DFT results

dicalcium germanate (P-3m1, no. 164)
functional: HSE
calculated VBM–CBM gap: 4.94 eV

zirconium trisulphide (P21/m, no. 11)
functional: r2SCAN+U+rVV10
net spin moment: 0.00 μB/atom

Sn3ZnRb (Cmcm, no. 63), (011) facet
functional: r²SCAN
γ_surf: 0.38 J/m²

RbBeAs (P63/mmc)
functional: r2SCAN+rVV10
bulk modulus B_0: 43 GPa

Pb13Rh4Sr3 (Pm-3n, no. 223), (210) facet
functional: r²SCAN
γ_surf: 0.65 J/m²

Cr3RbS5 (C2/m, no. 12), (40-3) facet
functional: r²SCAN
remark: may be polar
γ_surf: 0.63 J/m²

SrCa(CO3)2 (Pmc21), (011) surface
functional: r²SCAN
γ_surf: 0.55 J/m²

VAl2Se4 (P-3m1, no. 164)
functional: HSE
calculated direct band gap: 1.85 eV

triclinic CaSi2O5
functional: r²SCAN
shear elastic modulus: 83 GPa
Young modulus: 208 GPa

In3NbTi4 (I4/mmm, no. 139)
functional: r²SCAN
net spin moment: 0.00 μB/atom

Al4P6S18 (C2, no. 5), (001) facet
functional: r2SCAN+rVV10
ionisation energy: 6.48 eV

Fe6NbGe6 (P6/mmm, no. 191)
functional: r²SCAN
calculated VBM–CBM gap: 0.00 eV